Calculations on a random mixed crystal of Pt₀.₇₆₂Ti₀.₂₃₈Se₂ (P3̄m1) with r²SCAN+rVV10 yield a heat of formation of -0.6 eV atom⁻¹.
With r²SCAN+rVV10, we obtain for Ba₆IrO₂ (C2/c) a heat of formation of -1.3 eV atom⁻¹.
With r²SCAN, we obtain for a random mixed crystal of Zn₀.₇₅Pt₀.₂₅O (P6₃mc) (remark: The cell didn't keep the structure that is given, since its atoms moved up to 1.2 Å from their sites, so its values are those of a distorted form) a heat of formation of -1.1 eV atom⁻¹.
Calculations on ZrMo₂O₈ (zirconium(IV) molybdate) (Pmn2₁) with r²SCAN yield a heat of formation of -2.5 eV atom⁻¹.
With r²SCAN+rVV10, we obtain for GdNHBr (P63mc) a heat of formation of -1.5 eV atom⁻¹.
Calculations on a random mixed crystal of Cu₂ZnSn₀.₈₇₅Ge₀.₁₂₅S₄ (I4̄) with r²SCAN yield a heat of formation of -0.6 eV atom⁻¹.
Calculations on Gd₃BiO₃ (C2/m) with r²SCAN yield a heat of formation of -3.0 eV atom⁻¹.
With r²SCAN, we obtain for a random alloy of Ti3ScCo4Ge7 (I4/mmm) a heat of formation of -0.5 eV atom⁻¹.
Calculations on a random mixed crystal of Cu₂Ti₀.₇₅La₀.₂₅In (Fm3̄m) with r²SCAN yield a heat of formation of -0.2 eV atom⁻¹.
With r²SCAN+rVV10, we obtain for Ba6Au2Zn (Fmmm) a heat of formation of -0.4 eV atom⁻¹.
Calculations on a random mixed crystal of Cu₂Cd₀.₁Zn₀.₉GeTe₄ (I4̄2m) with r²SCAN+rVV10 yield a heat of formation of -0.2 eV atom⁻¹.
Calculations on a random alloy of Cu2ZnGeS2Se2 (I-42m) with r²SCAN yield a heat of formation of -0.5 eV atom⁻¹.